In-Ga-O in the amorphous phase (In:Ga at. ratio 1:5), O atom (bonded to 3 Ga; 3.63 Å from the defect) at interstitial H (charge +1; as a hydroxyl; nearest metals Ga at 2.5 Å, Ga at 2.5 Å, Ga at 2.7 Å, Ga at 2.8 Å and Ga at 3.1 Å) by DFT-r2SCAN (remark: such values missed their lab check; a learned potential made the glass) -> ¹⁷O quadrupole coupling C_Q (eQV_zz/h) 5.91 MHz, EFG asymmetry parameter η 0.45
bare Ru(0001), reaction Hf(NMe2)4 → Hf(NMe2)3* + NMe2* (Hf(NMe2)4 = tetrakis(dimethylamido)hafnium) at a full inhibitor layer of butanoic acid (bound by nPrCOOH → C4H7O2* + ½ H2; 6.3 per nm²), 1.57 nm² cell by optB88-vdW//r2SCAN+rVV10 (remark: not checked against measurements; a structure isn't fully relaxed; a surface atom is drawn up, over an unknown barrier; from a constrained structure, not a true saddle; the inhibitors move aside, over an unknown barrier) -> transition-state energy relative to the separated reactants 6.29 eV, activation barrier relative to the adsorbed state 7.05 eV, change in transition-state energy on inhibition, inhibited minus uninhibited, most favourable site on each surface 8.85 eV
bare C54-phase TiSi<sub>2</sub>(001), N atom (bonded to 3 Si) of intact adsorbed trisilylamine, coverage = 0.64/nm2 by r2SCAN ΔSCF on r2SCAN+rVV10 geometries (remark: its lab check passed, but had no case like this; the thin slab distorts; the surface is metastable, as it has a lower form; at best metastable, as a reacted form is lower; a bond of the surface opens) -> nitrogen 1s electron binding energy below the Fermi level after calibration against a single experimental peak 397.94 eV
InGaZnO<sub>4</sub> in the amorphous phase, Ga atom (bonded to 4 O; 3.32 Å from the defect) at an O vacancy (charge 0; the missing O was bonded to 1 In and 3 Zn; nearest metals Zn at 1.6 Å, Zn at 1.8 Å, In at 1.9 Å, Zn at 2.5 Å and Ga at 3.3 Å) by LAK on r2SCAN geometries (remark: such values missed their lab check; a learned potential made the glass) -> ⁷¹Ga quadrupole coupling C_Q (eQV_zz/h) 9.5 MHz
amorphous multicomponent oxide with In, Ga and Zn cations in a mole ratio of 5:1:6, O atom (neighbours Ga at 1.84 Å (which has 4 O), Zn at 1.95 Å (3 O), In at 2.10 Å (5 O); 2.49 Å from the defect) at an O vacancy holding two H (charge +1; as two H on metals; the missing O was bonded to 4 Zn; nearest metals Zn at 1.8 Å, Zn at 1.9 Å, Zn at 1.9 Å, Zn at 2.1 Å and Ga at 3.5 Å) by HSE06 on r2SCAN geometries (remark: a learned potential made the glass; the structure isn't a minimum in HSE06; this form is never the stable one in HSE06) -> A<sub>iso</sub>(¹⁷O) -13.9 MHz, ¹⁷O hyperfine tensor eigenvalue closest to zero -7.4 MHz, principal ¹⁷O HFCC (middle in magnitude) -7.4 MHz, principal value of A(¹⁷O) with the largest magnitude -26.9 MHz
In-doped, O-deficient anatase TiO<sub>2</sub> (2 In_Ti + 1 V_O in 24 f.u.), energetically preferred among the configurations studied, mechanically free, space group No. 25 (Pmm2) by r2SCAN+rVV10 (remark: not checked against measurements) -> O character of the VBM 0.96, Ti character of the CBM 0.97
rutile TiO2 with 2 Er for Ti and 1 O vacancy in 8 formula units, lowest arrangement found, stress-free, space group Imm2, the ideal rutile cell's axes a ≤ b, single domain at 0 K and fixed strain by r2SCAN+rVV10 with PBEsol's Born charges and ε∞ (remark: this method missed its lab check; undoped rutile TiO2 comes out much too soft) -> average total (electronic + ionic) dielectric constant 34.0, static dielectric constant ε<sub>0</sub> in the a direction 30.2, static dielectric constant along b 30.2, static relative permittivity along the c axis 41.6
N<sub>2</sub> interstitial in amorphous Ga-Zn oxide with a cation ratio of Ga:Zn = 1:1, cavity-adjacent position occupied in the 0 charge state by molecular N<sub>2</sub>, both N atoms uncoordinated by metal, ε<sub>F</sub> at the CBM, chemical potential taken from N<sub>2</sub> gas by DFT-r2SCAN (remark: a learned potential made the glass; not checked against measurements; without dispersion; one site in one model) -> formation energy in charge state 0 1.03 eV
free pair of neutral neon and arsenic atoms, lowest-energy state found, zero impact parameter, as a function of c.m. collision energy by scalar-relativistic CCSD(T) (remark: not checked against measurements) -> minimum interatomic separation R<sub>min</sub> in a collision at 1 eV 2.217 angstrom, minimum interatomic separation R<sub>min</sub> in a collision at 3 eV 1.833 angstrom, minimum interatomic separation R<sub>min</sub> in a collision at 10 eV 1.385 angstrom, minimum interatomic separation R<sub>min</sub> in a collision at 30 eV 1.115 angstrom, minimum interatomic separation R<sub>min</sub> in a collision at 100 eV 0.868 angstrom, minimum interatomic separation R<sub>min</sub> in a collision at 300 eV 0.654 angstrom
Mo_5 on single-layer MoSe<sub>2</sub>, most stable cluster geometry obtained, surface reaction not included by DFT-PBEsol (remark: the same calculation in r2SCAN+rVV10 missed its lab check; rests on an intact structure that is metastable against reacting with the surface) -> ΔE for detaching one adatom to infinite separation on the surface 3.87 eV, E_3 + E_2 − E<sub>N</sub> (adsorbed clusters, N the total number of atoms) 4.47 eV
RuCpEt(CO)2 adsorbed on amorphous SiO2 with 4.1 F per nm², not dissociated, surface concentration 0.69E14 cm-2 by ωB97M-V//r2SCAN+rVV10 (remark: not checked against measurements; one small patch, and a learned potential made the glass; the surface is metastable, as it has a lower form) -> E<sub>ad</sub> (negative values indicate attraction to the surface) -0.86 eV
bare m-HfO<sub>2</sub>(-111) surface, reaction Hf* + Htfac(g) → Hf(tfac)* + H* (on O) (tfac = trifluoroacetylacetonate) at a top Hf atom (originally bonded to 6 O), 1.31 nm² supercell by r2SCAN+rVV10 (remark: not checked against measurements) -> ΔE of ligand uptake -3.02 eV